- cubic ordered Mg0.125Hg0.875Te in F-43m, start: HSE06: G0W0@HSE06 with spin-orbit coupling classification margin from one-shot GW 0.09 eV, signed inversion gap at the G0W0 level (negative when bands are inverted) 0.09 eV
- tetragonal BiTi3N3 in P4/nmm, spin-unpolarized: r2SCAN meta-GGA ρ 6.80 g/cm^3, crystal binding energy relative to isolated atoms 5.88 eV per atom, DOS at the Fermi level 0.334 per eV per atom
- Na2WS4 in Fd-3m: HSE06 hybrid DFT magnetic moment 0.0 μB per atom
- Co4GaGe3 in R3: r2SCAN meta-GGA shear elastic modulus 92 GPa, modulus of elasticity in tension 234 GPa
- orthorhombic Be2PN3 in Cmc2_1: HSE06 hybrid DFT formation energy from the elements -1.1 eV per atom
- orthorhombic Cu2V2O7 in Fdd2: HSE06 hybrid DFT HSE06-calculated average altermagnetic (AM) splitting of opposite-spin bands 0.015 eV
- chalcopyrite ZnGeSb2(112) surface: r2SCAN meta-GGA (remark: may be polar) surface energy per unit area 0.6 J/m^2
- tetragonal Ba2RuNbO6 in I4_1/amd: r2SCAN meta-GGA ρ 7.00 g/cm^3, decomposition energy ΔEd (compound minus competing phases) 30 meV atom⁻¹, crystal binding energy relative to isolated atoms 6.06 eV per atom, DOS at the Fermi level 0.17 per eV per atom